{"formula": "K3BrCl2F6", "sg": "C2/m, #12", "xc": "DFT (LDA)", "remark": "doubtful: it includes the strain energy of another functional's geometry", "energy of mixing from KClF2 and KBrF2 in the C2/m structure [meV/atom]": 1.722}